With r²SCAN, we obtain for Cu7As (Fm-3m) an interband imaginary permittivity ε″ at 3 eV of 7.5 and an interband imaginary permittivity ε″ at 5 eV of 6.2.

Calculations on SrLaSe2 (R-3m) with r2SCAN+rVV10 yield an interband imaginary permittivity ε″ at 0.5 eV of 1.5, an interband imaginary permittivity ε″ at 0.75 eV of 8.5, an interband imaginary permittivity ε″ at 1 eV of 2.4, an interband imaginary permittivity ε″ at 1.25 eV of 1.3, an interband imaginary permittivity ε″ at 1.5 eV of 1.1 and an interband imaginary permittivity ε″ at 2 eV of 1.7.

Calculations on NdFe2Si2 (I4/mmm) with r²SCAN yield an interband imaginary permittivity ε″ at 3 eV of 11 and an interband imaginary permittivity ε″ at 5 eV of 8.0.

Calculations on AgAu5Zn6 (Immm) with r²SCAN yield an interband imaginary permittivity ε″ at 3 eV of 10 and an interband imaginary permittivity ε″ at 5 eV of 3.4.

With r²SCAN, we obtain for CaY3S4 (I4/mmm) an interband imaginary permittivity ε″ at 0.5 eV of 65, an interband imaginary permittivity ε″ at 0.75 eV of 23, an interband imaginary permittivity ε″ at 1 eV of 6.1, an interband imaginary permittivity ε″ at 1.25 eV of 2.6, an interband imaginary permittivity ε″ at 1.5 eV of 1.4 and an interband imaginary permittivity ε″ at 2 eV of 0.85.

With r²SCAN, we obtain for Y4RhCu2Zn (R-3m) an interband imaginary permittivity ε″ at 0.5 eV of 68, an interband imaginary permittivity ε″ at 0.75 eV of 51, an interband imaginary permittivity ε″ at 1 eV of 24, an interband imaginary permittivity ε″ at 1.25 eV of 15, an interband imaginary permittivity ε″ at 1.5 eV of 10 and an interband imaginary permittivity ε″ at 2 eV of 8.5.

With r²SCAN, we obtain for CaPdAl (Pbcm) an interband imaginary permittivity ε″ at 0.5 eV of 63, an interband imaginary permittivity ε″ at 0.75 eV of 43, an interband imaginary permittivity ε″ at 1 eV of 33, an interband imaginary permittivity ε″ at 1.25 eV of 24, an interband imaginary permittivity ε″ at 1.5 eV of 20 and an interband imaginary permittivity ε″ at 2 eV of 13.

Calculations on SrAgGa (P-6m2) with r²SCAN yield an interband imaginary permittivity ε″ at 3 eV of 4.5 and an interband imaginary permittivity ε″ at 5 eV of 4.5.

Calculations on Cu2TeBr (P4mm) with r2SCAN+rVV10 yield an interband imaginary permittivity ε″ at 0.5 eV of 3.5, an interband imaginary permittivity ε″ at 0.75 eV of 2.0, an interband imaginary permittivity ε″ at 1 eV of 2.2, an interband imaginary permittivity ε″ at 1.25 eV of 2.5, an interband imaginary permittivity ε″ at 1.5 eV of 2.5 and an interband imaginary permittivity ε″ at 2 eV of 2.4.

With r²SCAN, we obtain for Y3Pd2Al4 (C2/m) an interband imaginary permittivity ε″ at 3 eV of 9.7 and an interband imaginary permittivity ε″ at 5 eV of 7.1.

With r²SCAN, we obtain for Ti2PtAl (F-43m) an interband imaginary permittivity ε″ at 0.5 eV of 2.4, an interband imaginary permittivity ε″ at 0.75 eV of 11, an interband imaginary permittivity ε″ at 1 eV of 22, an interband imaginary permittivity ε″ at 1.25 eV of 19, an interband imaginary permittivity ε″ at 1.5 eV of 16 and an interband imaginary permittivity ε″ at 2 eV of 24.

Calculations on CrFeB (Ima2) with r²SCAN yield an interband imaginary permittivity ε″ at 0.5 eV of 65, an interband imaginary permittivity ε″ at 0.75 eV of 51, an interband imaginary permittivity ε″ at 1 eV of 51, an interband imaginary permittivity ε″ at 1.25 eV of 38, an interband imaginary permittivity ε″ at 1.5 eV of 34 and an interband imaginary permittivity ε″ at 2 eV of 29.